{"compound": "CF/Rh(111), clean surface", "system": "molecular adsorption, coverage 1.01 nm⁻²", "method": "r2SCAN+rVV10", "shortest adsorbate–surface C–Rh distance [Å]": 1.96, "largest Δd(C-F) on adsorption [Å]": 0.045}
{"compound": "CH3CH2CH2CH2 adsorbed on Al/Rh-terminated RhAl(110)", "method": "rev-vdW-DF2", "shortest C-Rh distance (adsorbate C, surface Rh) [Å]": 2.21, "shortest H-Rh distance (adsorbate H, surface Rh) [Å]": 2.01, "maximum C-C bond length within the adsorbate [Å]": 1.53}